DFT (r2SCAN) run on Ti6TaRu7 [R-3] finished: G = 120 GPa, elastic modulus = 308 GPa
DFT (r2SCAN) run on molybdenum platinum carbide (Mo₃Pt₃C) [C2/m] finished: G = 121 GPa, elastic modulus = 317 GPa
DFT (r2SCAN) run on Ca2CoMnSi2O10 [P-1] finished: G = 80 GPa, elastic modulus = 202 GPa
DFT (r2SCAN) run on intermetallic YScMg₁₄ [Amm2] finished: G = 22 GPa, elastic modulus = 57 GPa
DFT-PBEsol run on NbMoN3 [Cmcm] finished: G = 133 GPa, elastic modulus = 347 GPa
DFT (r2SCAN) run on barium osmium arsenide (BaOs₂As₂) [I4/mmm] finished: G = 38 GPa, elastic modulus = 101 GPa
r2SCAN+U run on V2WO8 [P-3m1] finished: G = 26 GPa, elastic modulus = 66 GPa
DFT (r2SCAN) run on FeB-type YNi [Pnma] finished: G = 24 GPa, elastic modulus = 65 GPa